[r2SCAN + SOC] C15H13ClN4O2 (P-1): valence spin splitting = 0.00 meV, valence spin splitting coefficient α = 0.00 eV Å, conduction spin splitting = 0.00 meV, conduction spin splitting coefficient α = 0.00 eV Å
[r2SCAN + SOC] NaPH2Se2 (C2/m): valence spin splitting = 0.00 meV, valence spin splitting coefficient α = 0.00 eV Å, conduction spin splitting = 0.00 meV, conduction spin splitting coefficient α = 0.00 eV Å